| Crystal | Space group | Case | Theory | Remark | Result |
|---|---|---|---|---|---|
| BaCu2O2 | I41/amd | Re substituting for Cu, 1 in 12 | PBEsol | doubtful: it relaxed to a cell whose proportions differ from the given one's by over 8% | substitutional energy 2.95 eV |
| KHSe3 | P-1 | - | HSE06 | - | computed direct gap E_g,dir 1.733 eV |
| Ga2Ge2TeS | P2/m | - | HSE06+D3(BJ) | doubtful: it includes the strain energy of another functional's geometry | energy of mixing ΔE_mix (reference states: GaGeTe and GaGeS, both in space group R-3m) -15.72 meV per atom |
| Ti2NbCN2 | I4/mmm | (001) surface, 12.8 Å slab | HSE12 | - | vacuum work function 2.85 eV |
| SrRh6SiAs3 | P-6m2 | neutral Rh vacancy (12-fold site), 33-atom cell | r2SCAN | - | average outward breathing displacement of the defect's nearest neighbours -0.023 Å; maximum atomic displacement in the host lattice 0.078 Å |
| Zr3Al2O | P4_132 | - | WC | doubtful: it includes the strain energy of another functional's geometry | ΔE_f -1.34 eV/atom |
| ZnSiSb2 | I-42d | - | r²SCAN+D4 | - | average volume per atom 27.1 Å³ per atom |
| Ru2NiCuAl4 | I4mm | (100) surface, 8.0 Å slab | PBEsol | - | DOS within ~0.2 eV of E_F 0.549 states/eV per atom |